Task: estimate the HISS result for MoAlSi (space group P3$_{2}$12) (at the lattice parameters of TaAlSi).
Answer: density of states within about 0.2 eV of the Fermi level 0.436 states/eV per atom